Crystal & Space group & Case & Theory & Remark & Result \\
\hline
(11-20) ordered Hg$_{0.25}$Zn$_{0.75}$S$_{0.75}$Se$_{0.25}$ surface & R3m & 5.9 Å film & PBEsol & - & surface energy 0.40 J/m² \\
(010) ordered BaSn$_{0.5}$Ge$_{0.5}$ surface & Amm2 & 7.7 Å film & r2SCAN & - & density of states within about 0.2 eV of the Fermi level 0.905 states/eV per atom \\
Ta2Si3Ge & Amm2 & - & r2SCAN & - & mean distance from Si to its 10 nearest neighbours 2.710 Å \\
(110) Mg$_{2}$Y$_{3}$Ag surface & P4/mmm & 10.4 Å film & BEEF-vdW & doubtful: it includes the strain energy of another functional's geometry & surface energy 1.05 J/m² \\